## H interstitial near the interface of a-Al$_2$O$_3$ and the ($\bar{2}$01) face of β-phase Ga$_2$O$_3$, 0.2 Å into the β-Ga2O3 from interface 1, bonded to 1 O at charge +1, bonded to 3 Al at charge -1
TASK results
remark: one site in one model; shallow levels aren't counted; includes a wider rearrangement of the stack
stable charge with the Fermi level at the VBM of β-Ga2O3: 1 e
stable charge with the Fermi level at the CBM of β-Ga2O3: -1 e

## oxygen vacancy near the a-SiO$_2$/β-Ga$_2$O$_3$($\bar{2}$01) interface, 1.2 Å into the β-Ga2O3 from interface 2, at a site bonded to 3 Ga + 1 Si
TASK results
remark: one site in one model; shallow levels aren't counted
stable charge with the Fermi level at the VBM of β-Ga2O3: 2 e
stable charge with the Fermi level at the CBM of β-Ga2O3: 0.00 e